{"formula": "Ti2RuSi2", "sg": "#12", "xc": "DFT (PBEsol)", "remark": "doubtful: the average over energy may be far from the value at the Fermi level itself, and can even change the other way", "density of states within about 0.4 eV of the Fermi level [states/eV per atom]": 0.712}
{"formula": "W2Al2S5O3", "sg": "Imm2", "xc": "vdW-DF3-opt2", "remark": "doubtful", "density of states within about 0.4 eV of the Fermi level [states/eV per atom]": 0.262}
{"formula": "Sm2ZnAl", "sg": "#65", "xc": "DFT (LDA)", "density of states within about 0.4 eV of the Fermi level [states/eV per atom]": 4.366, "spin polarisation near the Fermi level [%]": 85.29, "largest spin moment on one atom [μB]": 5.640}
{"formula": "Pd6CuNiZn4", "sg": "#139", "xc": "PBEsol+SOC", "density of states within about 0.4 eV of the Fermi level [states/eV per atom]": 0.618}